Simulation summary

| Compound | System | Theory | Remark | Shortest bond length Al-Ru [Å] | Longest bond length Al-Ru [Å] | Shortest bond length Al-Al [Å] | Longest bond length Al-Al [Å] | Shortest bond length Al-C (to the adsorbate) [Å] | Longest bond length Al-C (to the adsorbate) [Å] |
|---|---|---|---|---|---|---|---|---|---|
| clean RuAl(110) slab | surface Al atom (bonded to 6 Ru and 4 Al, and to 2 C and Ru of the adsorbate; 0.1 Å below the adsorbate-free surface's top heavy atom) beside reacted tricarbonyl(2,3-dimethylbutadiene)ruthenium (split into C8H10O2Ru (on Al and Ru) and CO (on Ru)), adsorption density 1.00 nm⁻² | r²SCAN+rVV10 | other products may be lower | 2.47 | 2.69 | 2.88 | 3.02 | 2.28 | 2.34 |